{"formula": "cubic In2O3", "case": "point defect P_O, charge +2, spin 1/2, about C1 symmetry, nucleus: In with 6 O at 2.10 to 2.26 Å, 3.26 Å from the atom with the most spin", "xc": "HSE06 hybrid DFT", "remark": "this charge is never the stable one; the isotropic part lacks core polarization", "¹¹⁵In hyperfine A-tensor eigenvalue with the smallest absolute value [MHz]": 31.6, "indium-115 hyperfine tensor eigenvalue with the second-largest absolute value [MHz]": 32.3, "largest-magnitude principal component of the indium-115 hyperfine interaction [MHz]": 41.4}